At the HSE12s level, the (100) surface of MnGaGe in I4/mmm (7.8 Å film) shows a D(E) averaged from about 0.2 eV below to about 0.2 eV above EF of 0.275 states/eV per atom and a highest spin moment of any atom of 4.454 Bohr magnetons.